Si [Fd-3m], ordered In-for-Si substitution (1 per 16 Si sites), charge-neutral Si15In cell with F-43m symmetry, under [111] uniaxial tensile stress, remaining stresses zero; DFT (r2SCAN); true stress σ at a tensile strain of 15% 17.7 GPa; true stress σ at a tensile strain of 17.5% 18.1 GPa; true stress σ at a tensile strain of 18.8% 17.9 GPa; true stress σ at a tensile strain of 20% 17.2 GPa
RuAl [Pm-3m], [221] tensile deformation with full transverse and shear relaxation; DFT (r2SCAN) (remark: run without spin, though a magnetic state lies lower at the highest stress; past the first instability in r2SCAN); true stress σ at a tensile strain of 15% 26.2 GPa; true stress σ at a tensile strain of 17.5% 27.0 GPa; true stress σ at a tensile strain of 20% 26.9 GPa; true stress σ at a tensile strain of 22.5% 26.3 GPa